Calculations on an intermediate of the gas-phase ligand exchange BCl3 + Al(N(CH3)2)3 → BCl2N(CH3)2 + Al(N(CH3)2)2Cl (singlet, with both the old and the new bonds) with ωB97M-V//ωB97X-D3(BJ) (remark: not checked against measurements) yield an enthalpy at 298 K relative to the separated reactants of -172.8 kJ/mol.